Computed values

CH3CH(CH3)NCCH3(ads) on CoSi2(110) with Co/Si termination by rev-vdW-DF2 -> shortest bond from adsorbate C to surface Si 1.89 Å, shortest bond from adsorbate N to surface Si 1.89 Å, longest C-C bond length within the adsorbate 1.53 Å, longest C-N bond length within the adsorbate 1.49 Å